In2Al3N4Sb (space group R3m) by DFT-HSE06 → N(E) within ~0.2 eV of EF 0.075 states/eV per atom
FeIr2Rh (space group I-4m2) by DFT-r2SCAN → N(E) within ~0.2 eV of EF 0.704 states/eV per atom, avg. Fermi velocity vF 3.998 10⁵ m/s, DOS spin polarization near EF 6.52 %, maximum atom-resolved spin moment 3.260 Bohr magnetons
intermetallic MgPtPdGa (space group Pmmm) by mBEEF → N(E) within ~0.2 eV of EF 0.275 states/eV per atom, avg. Fermi velocity vF 8.890 10⁵ m/s
intermetallic RuCu2 (space group I4/mmm) by MS0 → N(E) within ~0.2 eV of EF 0.746 states/eV per atom, avg. Fermi velocity vF 4.448 10⁵ m/s
Ca2HfZrP4 (space group P2/m), on the lattice of Sr2HfZrP4 by PBEsol+U → N(E) within ~0.2 eV of EF 0.148 states/eV per atom
intermetallic Nb3Mo (space group Immm) by DFT-HSE06 → N(E) within ~0.2 eV of EF 0.751 states/eV per atom, avg. Fermi velocity vF 5.371 10⁵ m/s, G_VRH 42.03 GPa, VRH-averaged elastic modulus E 118.0 GPa, Hill-averaged Poisson ratio 0.403, longitudinal wave speed cL in a polycrystal 5.348 km/s
Sc4As3Te (space group Cmmm) by DFT-HSE06 → N(E) within ~0.2 eV of EF 0.231 states/eV per atom, G_VRH 58.55 GPa, VRH-averaged elastic modulus E 143.7 GPa, Hill-averaged Poisson ratio 0.227, longitudinal wave speed cL in a polycrystal 5.680 km/s, aggregate shear-wave velocity VS 3.376 km/s
Cd5SSe2Te2 (space group I4mm) by v2-sregTM → N(E) within ~0.2 eV of EF 0.132 states/eV per atom